DFT results

Au2Ni, (001)-oriented slab, about 13 Å thick, with Pd for the outermost Au
functional: LDA
net moment: 0.19 μB per atom

tetragonal InPd2Ce2 in P4/mbm, no. 127
functional: LDA
remark: doubtful
net moment: 0.02 μB per atom

MoCo2Pt in I-4m2, (100) surface, 5.5 Å film
functional: BLYP
net moment: 0.66 μB per atom

tetragonal AuCrHfSi2 in I-4m2, no. 119
functional: r2SCAN
net moment: 0.63 μB per atom

TiAu2 in I4/mmm, (101) surface, 9.5 Å film
functional: HSE06
net moment: 0.46 μB per atom

FeCo3Pd2 in P-3m1, (11-20) surface, 7.8 Å film
functional: r2SCAN
net moment: 1.60 μB per atom

(010) monoclinic WNiO4 surface in P21/c, no. 14, 4.7 Å film
functional: BEEF-vdW
net moment: 0.33 μB per atom

AgNi2GaF8 in Cmmm, (100) surface, 10.0 Å film
functional: HSE06
net moment: 0.33 μB per atom

CoTeBr in Pmmn, sheet, 1 layer
functional: PBEsol+SOC
net moment: 0.00 μB per atom

(100) tetragonal CuUC2 surface in P4/nmm, no. 129, 3.5 Å film
functional: PBEsol
net moment: 0.36 μB per atom

(110) tetragonal Al4InCo5 surface in P4/mmm, no. 123, 4.0 Å film
functional: PBEsol+SOC
net moment: 0.42 μB per atom

orthorhombic VTl2Cl3F3 in Fmm2, no. 42
functional: r2SCAN
net moment: 0.11 μB per atom